DFT results

With r²SCAN, we obtain for the (010) face of orthorhombic SnCuBi2S5 (Cmc2_1) (top layer SnS2, then Bi) a vacuum work function of 5.25 eV.
Calculations on the (100) face of cubic CoP3 (Im-3) (top layer P, then Co) with r²SCAN yield a vacuum work function of 5.00 eV.
With r²SCAN, we obtain for the (100) face of tetragonal Al21Pd8 (I4_1/a) (top layer Pd, then Pd and PdAl3) a vacuum work function of 4.55 eV.
Calculations on the (0001) face of hexagonal PtIr2Mg3Y3 (P-62m) (top layer Mg3Ir2, then Y3Pt) with r²SCAN yield a vacuum work function of 3.63 eV.
Calculations on the (001) surface of Ir3Ge (I4/mcm) (ending in IrGe over 2 Ir) with r²SCAN yield a vacuum work function of 4.55 eV.
Calculations on the (010) face of Fe3C-type Pt3Si (top layer Pt, then PtSi) with r²SCAN yield a vacuum work function of 5.15 eV.
With r²SCAN, we obtain for the (11-20) face of rhombohedral FeMn3Si4 (R3) (top layer Si, then FeSi) a vacuum work function of 4.94 eV.
With r²SCAN, we obtain for the (0001) face of hexagonal Mg17Sr2 (P6_3/mmc) (top layer 3 Mg, then 3 Mg and 3 Mg) a vacuum work function of 3.80 eV.
Calculations on the (100) face of tetragonal Pt2CaO4 (P4_2/mmc) (top layer half a layer of Ca, then PtO4) with r²SCAN yield a vacuum work function of 3.95 eV.
Calculations on the (105) face of tetragonal Zn4NiSc5 (P4/mmm) (top layer Zn4NiSc5, then Zn4NiSc5) with r²SCAN yield a vacuum work function of 3.83 eV.
Calculations on the (103) face of tetragonal RhFeLaGe2 (I-4m2) (top layer Fe, then Ge) with r²SCAN yield a vacuum work function of 3.84 eV.
With r²SCAN, we obtain for the (40-3) face of monoclinic ZnMo2Ti6 (C2/m) (top layer ZnMo2Ti6, then ZnMo2Ti6) a vacuum work function of 4.33 eV.
Calculations on the (100) surface of SrAuSn2 (Cmcm) (ending in SrAuSn2 over SrAuSn2) with r²SCAN yield a vacuum work function of 3.47 eV.
Calculations on the (001) face of orthorhombic Sn4PtPdCa2 (Amm2) (top layer Ca, then 2 Sn and Pd) with r²SCAN yield a vacuum work function of 3.09 eV.
Calculations on the (10-11) face of rhombohedral Ir3CaSi7 (R-3c) (top layer half a layer of IrSi, then Si) with r²SCAN yield a vacuum work function of 4.38 eV.
With r²SCAN, we obtain for the (100) face of tetragonal RhNb (P4/mmm) (top layer half a layer of Rh, then Nb) a vacuum work function of 4.12 eV.
Calculations on the (20-1) face of monoclinic Sn3Zn3Cu6Se4S8 (Cm) (top layer Cu2SeS (out of Cu6Se4S2), then Zn3Sn3S6) with r²SCAN yield a vacuum work function of 5.41 eV.
With r²SCAN, we obtain for the (101) face of tetragonal NiCa2O4 (I4/mmm) (top layer half a layer of NiO, then O) a vacuum work function of 5.52 eV.
With r²SCAN, we obtain for the (001) surface of Mg6Pd (Cmcm) (ending in half a plane of Mg over Mg) a vacuum work function of 3.33 eV.
With r2SCAN+rVV10, we obtain for the (010) face of monoclinic Sn2CuAs3 (Cc) (top layer As, then CuSnAs) a vacuum work function of 4.71 eV.
Calculations on the (001) face of tetragonal GaIn2Sc3 (P4/mmm) (top layer In, then Sc and In) with r²SCAN yield a vacuum work function of 4.13 eV.
Calculations on the (10-11) surface of Cu4Ti7S16 (R3m) (ending in 4 S over Cu, 3 Ti and Cu) with r²SCAN yield a vacuum work function of 5.62 eV.
With r²SCAN, we obtain for the (111) face of cubic GaPtBa (P2_13) (top layer Pt, then 3 Ga) a vacuum work function of 3.60 eV.
Calculations on the (100) surface of Fe4Al3Ge (P4/mmm) (ending in half a plane of Fe over Al3Ge) with r²SCAN yield a vacuum work function of 4.11 eV.